Simulation summary

Compound, Space group, System, Theory, Result
Mg2Cd2SiGeO8, Imm2, using the Mg2Zn2SiGeO8 cell parameters, DFT (PBEsol), average nearest-neighbor distance 1.795 Å; average nearest-neighbor distance at the 6-coordinate Cd site 2.172 Å
Fe6CoPd, Amm2, strained +0.75% in shear between [100] and [010], DFT (PBEsol), average nearest-neighbor distance 2.439 Å; shortest Pd–X distance (X in the first shell) 2.477 Å; distance from Pd to its farthest first-shell neighbor 2.885 Å
LiNbO3 (lithium niobate), C2/m, "[100] axis strained by +1.6%, remaining dimensions unchanged", DFT (PBEsol), average nearest-neighbor distance 1.971 Å; shortest Li–X distance (X in the first shell) 2.029 Å; distance from Li to its farthest first-shell neighbor 2.105 Å
WTiO4, I-4m2, strained +2.4% in shear between [100] and [001], DFT (PBE), average nearest-neighbor distance 1.968 Å; shortest W–X distance (X in the first shell) 1.967 Å; distance from W to its farthest first-shell neighbor 2.062 Å
ordered Hf0.6Zr0.4S2, P-3m1, strained +3% in shear between [1-100] and [11-20], PBE+D3(BJ), average nearest-neighbor distance 2.535 Å; shortest S–X distance (X in the first shell) 2.532 Å; distance from S to its farthest first-shell neighbor 2.563 Å
Mg2CdZnO4, P4/mmm, "+2% uniaxial strain along [110], other dimensions held", DFT (PBE), average nearest-neighbor distance 2.228 Å; shortest Zn–X distance (X in the first shell) 2.228 Å; distance from Zn to its farthest first-shell neighbor 2.250 Å
PdAu3, C2/m, "+2.4% biaxial strain in the (100) plane, other dimensions held", DFT (PBE), average nearest-neighbor distance 2.890 Å; shortest Pd–X distance (X in the first shell) 2.888 Å; distance from Pd to its farthest first-shell neighbor 3.037 Å
ordered Sn0.25Si0.75, Fmm2, strained +5.4% in shear between [100] and [001], DFT (PBEsol), average nearest-neighbor distance 2.410 Å; shortest Sn–X distance (X in the first shell) 2.531 Å; distance from Sn to its farthest first-shell neighbor 2.620 Å